First-principles data

* α-cristobalite SiO2(101) with single silanols (one OH per surface Si) at 4.9 per nm², reaction O-AlMe2* + NH3 → O-AlMe(NH2)* + CH4 (co-reactant's ligand exchange; following O-H* + AlMe3 → O-AlMe2* + CH4; the grafted Al is bonded to one O and one OH of the surface), 1.63 nm² cell: ωB97M-V//r2SCAN+rVV10 with a CCSD(T) cluster correction (remark: r2SCAN+rVV10 missed its lab check on barriers) activation energy from the adsorbed state 1.08 eV, E_TS relative to separated reactants 0.10 eV, reverse activation energy from the adsorbed products 0.63 eV
* Si(110):H, reaction SnH4(g) + H* → SnH3* + H2(g) (exchange with a surface group; the molecule's Sn atom gives one of its own H atoms to the leaving group, and takes the surface's) at a surface Si atom, 1.25 nm² cell: RPBE//r2SCAN+rVV10 (remark: not checked against measurements) activation energy from the adsorbed state 1.91 eV, E_TS relative to separated reactants 2.00 eV, reverse activation energy from the adsorbed products 2.05 eV, overall kinetic barrier for reaction and desorption (largest cumulative climb between any state and a later one) 2.00 eV